{"formula": "Hg3AsS4Br", "sg": "P6_3mc", "xc": "r²SCAN", "single-axis rms displacement u_rms (Hg, 0 K) [Å]": 0.047, "single-axis rms displacement u_rms (As, 0 K) [Å]": 0.047, "single-axis rms displacement u_rms (S, 0 K) [Å]": 0.055, "single-axis rms displacement u_rms (Br, 0 K) [Å]": 0.056}
{"formula": "Cd2OS", "sg": "Cm", "xc": "HSE06 + spin-orbit coupling", "thermoelectric power of the undoped crystal at 900 K [uV/K]": -464}